zirconium niobium carbide (ZrNb2C2) (space group Immm) by r²SCAN -> phonon-limited resistivity at 300 K 18 μΩ cm